First-principles data

| compound | space group | theory | result |
|---|---|---|---|
| Y6NS5 | C2/m | DFT-r2SCAN | volume 20.1 Å³ per atom |
| rubidium chromium neptunium sulfide Rb3CrNp2S6 | C2/m | r2SCAN+rVV10 | electron density of states mass 5.7 m_e; effective density of conduction states at 300 K 3.5e+20 per cm³; distance to the next conduction band of its spin 0.00 eV; hole mass 2.9 m_e; hole density of states mass 3.0 m_e; effective density of valence states at 300 K 1.3e+20 per cm³ |